DFT results

formula & symmetry & theory & remark & maximum local moment m$_{max}$ [μB] & spontaneous magnetization [T] & min(E$_{non}$-FM) − E$_{FM}$ [meV per magnetic atom] \\
\hline
LaYIrO5 & C2/m & HSE06 hybrid DFT & the magnetic order is undecided & 0.48 & 0.10 & -1 \\